## Co₃SnSi₂ [#1]
r²SCAN results
G: 68 GPa
Young's modulus E: 176 GPa

## SmCo₄B₄ [#86]
r²SCAN results
G: 119 GPa
Young's modulus E: 301 GPa

## DyCd₈ [#139]
r²SCAN results
G: 20 GPa
Young's modulus E: 54 GPa

## NaCSO₃F₃ [#148]
r²SCAN+rVV10 results
G: 10 GPa
Young's modulus E: 26 GPa

## paramontroseite VO₂ [#62]
r²SCAN results
G: 60 GPa
Young's modulus E: 148 GPa

## Ni₄Ir [#87]
r²SCAN results
G: 106 GPa
Young's modulus E: 276 GPa

## TaW₅ [#65]
r²SCAN results
G: 142 GPa
Young's modulus E: 367 GPa

## LiAu₅Zn₂ [#55]
r²SCAN results
G: 25 GPa
Young's modulus E: 71 GPa